Computed values

Formula & Space group & System & Theory & Remark & Result \\
\hline
cubic Al1 Zr3 & Pm-3m & stoichiometric crystal & r2SCAN + transition-state theory with r2SCAN vibrations & this method missed its lab check on diffusion in compounds; leaves out a mechanism that could be faster; a lower path may exist & activation energy for net-transport (not tracer) diffusion of Al at 300 °C 3.94 eV; lg D of Al at 100 °C, mass-transport diffusivity rather than tracer diffusivity, D in cm² s⁻¹ -52.0; lg D of Al at 300 °C, mass-transport diffusivity rather than tracer diffusivity, D in cm² s⁻¹ -33.4; lg D of Al at 400 °C, mass-transport diffusivity rather than tracer diffusivity, D in cm² s⁻¹ -28.2; Arrhenius prefactor of the net-transport (non-tracer) diffusivity of Al 20 cm²/s; Va of D_Al (net-transport diffusivity, not tracer) 0.64 atomic volumes \\
amorphous In-Zn oxide (In:Zn = 1:2) & - & In atom (bonded to 5 O; 2.92 Å from the defect) at interstitial H (charge +1; as a hydroxyl; nearest metals Zn at 2.5 Å, Zn at 2.5 Å, In at 2.7 Å, In at 2.9 Å and Zn at 3.1 Å) & HSE06 on r2SCAN geometries & such values missed their lab check, which had only other elements; a learned potential made the glass; includes a lasting rearrangement of the glass; the sign means little, as η is near 1 & ¹¹⁵In quadrupole coupling C_Q (eQV_zz/h) 91 MHz \\
bare β-Si3N4(0001) & - & etch step *Si + *NH2 + HCl(g) → *Si-Cl + NH3(g) (HCl turning NH2 into NH3; once the site has reacted with 2 HCl), 1.50 nm² cell & r2SCAN+rVV10 & the surface is metastable, as it has a lower form & Hirshfeld charge of the reacting Cl in the TS 0.18 e; Hirshfeld charge of the reacting H in the TS 0.12 e; highest occupied energy level of the slab relative to vacuum after the reaction step and removal of any gaseous product -6.42 eV; lowest unoccupied eigenvalue of the reacted slab, referenced to the vacuum level, with no gas-phase products present -4.17 eV; change in supercell dipole along the outward surface normal, from the pre-reaction surface to the post-reaction surface free of gaseous products -0.28 e Å \\
Al0.25Ga0.75N(0001)–Al2O3 interface structure & - & N atom (bonded to 3 Ga at 1.87 to 1.98 Å and 1 Al at 1.94 Å; 3.2 Å from the defect's centre; 6.1 Å into the Al0.25Ga0.75N from the interface at the N face (000-1) of Al0.25Ga0.75N) at an N vacancy (charge +3; 6.1 Å into the Al0.25Ga0.75N from the interface at the N face (000-1) of Al0.25Ga0.75N) in a stack & PBEsol ΔSCF on HSE06 geometries & atoms' shifts narrowly missed their lab check; one small model of the interface; the glass has partly ordered & N 1s core-level shift relative to the mean binding energy inside defect-free Al0.25Ga0.75N 1.25 eV; initial-state contribution to the N 1s core-level shift relative to the mean line position inside defect-free Al0.25Ga0.75N 1.38 eV; final-state contribution to the N 1s binding-energy shift relative to the mean line inside defect-free Al0.25Ga0.75N -0.13 eV \\
wurtzite GaN with Lu on 16.7% of the cation sites & - & (0001) film at +1% biaxial strain, one quasi-random Ga40Lu8N48 cell, uniform polarization reversal through the layered hexagonal structure & r2SCAN+rVV10 & - & VTS per cation 23.25 Å³; c/a ratio at the transition state 1.497; calculated bandgap (at the transition state) 1.9 eV \\
cubic Al1 Rh1 & Pm-3m & random distribution of aluminum vacancies, 2.8 per 100 lattice sites, or 6% of the Al sites & r2SCAN on PBEsol geometries & - & approximate Rh share of the projected DOS at the Fermi level 96 %; approximate Al share of the projected DOS at the Fermi level 4 % \\
gas-phase reaction HfCl4 + NH3 → HfCl3(NH2) + HCl & - & - & r2SCAN-D4//PBE0-D3(BJ) & not checked against measurements; the saddle lies below the separated products; the barrier from the reactants' complex may be much higher & single-step enthalpy barrier at 298 K from separated reactants 63.6 kJ/mol \\
bilayer of GaSe-type In2SSe (Se-In-In-S from the bottom) on InSe with its upper layer shifted 5/12 of the cell's long diagonal from AbbA AbbA stacking & - & sites lettered from the bottom, anions in capitals, strained to a common lattice, AbbA BccB is at 1/3 & r2SCAN+rVV10 & not checked against measurements & stacking energy relative to AbbA BccB 9.97 meV per unit cell; interlayer distance between facing atomic planes 3.214 Å; potential step ΔV (upper minus lower vacuum) -177.1 mV \\
amorphous Ga2O3 & - & O atom (bonded to 3 Ga; 3.84 Å from the defect) at interstitial H (charge -1; as a hydroxyl; nearest metals Ga at 2.2 Å, Ga at 2.7 Å, Ga at 3.0 Å, Ga at 3.2 Å and Ga at 3.3 Å) & LAK on r2SCAN geometries & such values missed their lab check; a learned potential made the glass; metals trap two of the electrons, and in HSE06 such forms are almost never as stable as charge +1; includes a lasting rearrangement of the glass & ¹⁷O C_Q 6.10 MHz \\
the gas-phase dissociation ZnCl2(OMe2)⁺ → ZnCl(OMe2)⁺ + Cl & - & - & ωB97M-V//ωB97X-D3(BJ) & not checked against measurements & 0 K dissociation energy 0.85 eV \\
reaction AlH(Cp)* → Al(Cp)* + H* on Al-terminated Al3Ta(110) & - & - & harmonic transition-state theory on RPBE//rev-vdW-DF2 & the saddle is mainly another motion than the bond's breaking & 200 °C forward rate constant, log10(k/s⁻¹) 6.8; 300 °C forward rate constant, log10(k/s⁻¹) 8.0; 400 °C forward rate constant, log10(k/s⁻¹) 8.8 \\
clean Ir(111) surface & - & Cl atom (in ClMoO2; bonded to Mo) of the adsorbed product of the step MoO2Cl2 → MoO2Cl* + Cl*, coverage 0.98 per nm² & r2SCAN ΔSCF on r2SCAN+rVV10 geometries & its lab check passed, but had no case like this; the product may have lower forms & Cl 2p3/2 XPS peak position on a Fermi-referenced binding-energy scale calibrated with one measured line 198.45 eV \\
the reaction RuCp2(g) + 20 N2O(g) → Ru(s) + 10 CO2(g) + 5 H2(g) + 20 N2(g) & - & - & optB88-vdW//rev-vdW-DF2 & this method missed its lab check, putting depositions too far uphill & ZPE-uncorrected reaction energy (electronic energies only) -48.21 eV; reaction Gibbs energy at 200 °C with all gaseous species at partial pressures of 1 bar -59.42 eV; reaction Gibbs energy at 300 °C with all gaseous species at partial pressures of 1 bar -61.40 eV; reaction Gibbs energy at 400 °C with all gaseous species at partial pressures of 1 bar -63.43 eV \\
fluorite AuAl2(110) roughened by 0.5 monolayer of its own atoms on random lattice sites & - & mean of 2 samples, 153 Å² surface cell & DFT-r2SCAN & not checked against measurements; the bare face reconstructs in this cell & fraction of reflected electrons with conserved in-plane wavevector 0.31; electron interband reflection coefficient 0.46 \\
an extra Mg atom in hydrogenated amorphous silicon, with 10% H & - & charge 0, mean over cells & DFT-r2SCAN & not checked against measurements; a learned potential made the glass; a saddle is unconfirmed; charge or spin leaves the guest in some cells; may be too low, as a lower state was found & barrier to diffuse 10 Å from its lowest-energy site 2.09 eV \\
Rh adatom on free-standing O-doped 1H-WS2 monolayer (one upper-face S replaced by O) & - & - & HSE06+rVV10 on r2SCAN+rVV10 geometries & not checked against measurements & activation energy for passing through the sheet from above, starting from the landing site 4.40 eV; out-of-plane diffusion barrier across the sheet from the bottom side, from the landing site 4.70 eV \\